Simulation summary

LAK + Landauer transport predicts that the N-decorated Σ5 (310)[001] symmetric tilt grain boundary in bcc Mo (interstitial, 1.27 solute atoms per nm²) (remark: the same calculation in r2SCAN missed its lab check on pure metals' clean boundaries) has a specific resistance added to the clean boundary's of 0.14 fΩ m², a specific resistance of 0.843 fΩ m², a mean electron reflection probability of 49.9 % and a Landauer conductance per area of 0.5922 ×10¹⁵ S/m².

r2SCAN + Landauer transport gives B at the Σ7 (0001) twist grain boundary in hcp Ru (interstitial, 0.75 solute atoms per nm²) (remark: this method missed its lab check on pure metals' clean boundaries; the solute changed the boundary's structure; may not be converged) a specific resistance added to the clean boundary's of -0.019 fΩ m², a specific resistance of 0.608 fΩ m², a mean electron reflection probability of 50.6 % and a Landauer conductance per area of 0.8320 ×10¹⁵ S/m².

r2SCAN + Landauer transport predicts that C at the Σ5 CSL twist boundary on the (001) plane of fcc Cu (interstitial, 1.56 solute atoms per nm²) (remark: this method missed its lab check on pure metals' clean boundaries; the solute changed the boundary's structure; may not be converged) has a specific resistance added to the clean boundary's of 0.088 fΩ m², a specific resistance of 0.246 fΩ m², a mean electron reflection probability of 21.4 % and a Landauer conductance per area of 0.8706 ×10¹⁵ S/m².

LAK + Landauer transport predicts that Ru-site S in the Σ5 (210)/[001] symmetric tilt GB of RuAl with the CsCl structure (0.84 solute atoms per nm²) (remark: the same calculation in r2SCAN missed its lab check on pure metals' clean boundaries; may not be converged) has a specific resistance added to the clean boundary's of 0.2 fΩ m², a specific resistance of 2.15 fΩ m², a mean electron reflection probability of 74.1 % and a Landauer conductance per area of 0.3444 ×10¹⁵ S/m².

LAK + Landauer transport gives Al at the Σ7(321)[-111] symmetric tilt GB in fcc Rh (substituting for Rh, 3.7 solute atoms per nm²) (remark: the same calculation in r2SCAN missed its lab check on pure metals' clean boundaries; the solute changed the boundary's structure; may not be converged) a specific resistance added to the clean boundary's of -0.005 fΩ m², a specific resistance of 0.489 fΩ m², a mean electron reflection probability of 53.2 % and a Landauer conductance per area of 1.088 ×10¹⁵ S/m².

PBEsol + Landauer transport predicts that S substituting for Al at the (211) twin boundary in θ-CuAl2 (2.71 solute atoms per nm²) (remark: the same calculation in r2SCAN missed its lab check on pure metals' clean boundaries; may include another fault beside the boundary; may not be converged) has a specific resistance added to the clean boundary's of 0.271 fΩ m², a specific resistance of 1.14 fΩ m², a mean electron reflection probability of 52.9 % and a Landauer conductance per area of 0.4651 ×10¹⁵ S/m².

r2SCAN + Landauer transport gives the CsCl-type NiAl Σ3 (112)[1-10] symmetric tilt boundary with Zn replacing Ni (2.49 solute atoms per nm²) (remark: this method missed its lab check on pure metals' clean boundaries; may not be converged) a specific resistance added to the clean boundary's of 0.033 fΩ m², a specific resistance of 0.324 fΩ m², a mean electron reflection probability of 25.3 % and a Landauer conductance per area of 0.7815 ×10¹⁵ S/m².

PBEsol + Landauer transport predicts that chlorine at a Σ5 coincidence-site-lattice symmetric tilt boundary in fcc Ir, (210) plane and [001] tilt axis (substituting for Ir, 6.05 solute atoms per nm²) (remark: the same calculation in r2SCAN missed its lab check on pure metals' clean boundaries) has a specific resistance added to the clean boundary's of 0.323 fΩ m², a specific resistance of 0.773 fΩ m², a mean electron reflection probability of 61.5 % and a Landauer conductance per area of 0.7951 ×10¹⁵ S/m².

LAK + Landauer transport gives S substituting for Al at the Σ5 (210)[001] symmetric tilt grain boundary in L12 Al3Sc (2.68 solute atoms per nm²) (remark: the same calculation in r2SCAN missed its lab check on pure metals' clean boundaries; the solute changed the boundary's structure; may not be converged) a specific resistance added to the clean boundary's of 0.55 fΩ m², a specific resistance of 2.11 fΩ m², a mean electron reflection probability of 54.8 % and a Landauer conductance per area of 0.2596 ×10¹⁵ S/m².